Calculated properties

[r2SCAN] ZnCN2 (space group C2/m, monoclinic): mean lattice thermal conductivity at 300 K = 5.831 W/(m K), mean lattice thermal conductivity at 300 K with a single isotope of each element = 5.868 W/(m K)
[HSE06] RhTiZr (space group P4/nmm, tetragonal): volume = 17.1 Å³ per atom
[PBEsol] HgMgF4 (space group P4/mmm, tetragonal): electron effective mass = 0.41 electron masses
[BLYP] Al3Ag2Y (space group P6/mmm, hexagonal): lowest optical phonon at the zone centre (negative if imaginary) = 58.67 cm⁻¹
[HISS] TiCu4Te2S2 (space group Fmm2, orthorhombic): hole mass (harmonic mean over directions) = 0.684 m_e, shear modulus (Hill average) = 27.82 GPa, Young's modulus (Hill average) = 70.64 GPa, highest zone-centre vibration of the computed cell = 396.0 cm⁻¹, energy of mixing from Cu4TiS4 and Cu4TiTe4 in the I-42m structure = 36.77 meV/atom, Poisson's ratio (Hill average) = 0.270
[PET-OMat-S (machine-learned potential)] VNi (space group Pm-3m, cubic): volume = 12.3 Å³ per atom
[SevenNet-l3i5 (machine-learned potential)] GaInAg2Se4 (space group I-42m, tetragonal): formation energy = -0.43 eV per atom
[PBEsol] Si4C3Ge (space group P-43m, cubic), under an applied pressure of 6 GPa (remark: without LO-TO splitting): highest zone-center phonon = 676 cm⁻¹
[GW (G0W0@HSE06)] SiSn (space group Pnnm): computed band gap = 0.81 eV
[PBEsol] InP (space group Cmc2_1, orthorhombic): highest zone-centre vibration of the computed cell = 326.5 cm⁻¹
[r2SCAN] GaInSc2O6 (space group P-3m1, trigonal), under an applied pressure of 1.5 GPa (remark: without LO-TO splitting): highest zone-center phonon = 671 cm⁻¹
[r²SCAN-L] Mo2N (space group P63/mmc): density of states within about 0.2 eV of the Fermi level = 0.826 states/eV per atom